1. orthorhombic VOBr in Pmmn, #59: r2SCAN+rVV10 magnetic moment 0.00 μB/atom
2. HfAsNBr2 in P21/m: r2SCAN+D4 magnetic moment 0.00 μB/atom
3. cubic Sr3Al2O5Te in P2_13, #198: r2SCAN magnetic moment 0.00 μB/atom
4. rhombohedral Li2Ca3Al7 in R-3m, #166: PBEsol magnetic moment 0.00 μB/atom